According to r2SCAN meta-GGA, Li in an interstitial position (Li_{i}) in Al7BN8 (space group Cm) (ordered alloy) has a distance from the Li atom to its nearest neighbour, N (charge +1) of 1.84 Å and a distance from the Li atom to its nearest neighbour, N (charge 0) of 1.82 Å.